r2SCAN on HSE06 geometries predicts that C on N's site next to Mg on Si's site in beta-Si3N4 (P63/m) (charge 0, spin 1/2, on the N site with 3 Si at a mean 1.73 Å, about C1 symmetry, nucleus: N with 3 Si at 1.73 to 1.74 Å, 2.75 Å from the atom with the most spin) (remark: in a test radical the isotropic part was over 25% off the all-electron value) has an isotropic ¹⁴N hyperfine coupling a of 10.9 MHz and an axial ¹⁴N hyperfine coupling b (A∥ = a + 2b) of 3.16 MHz.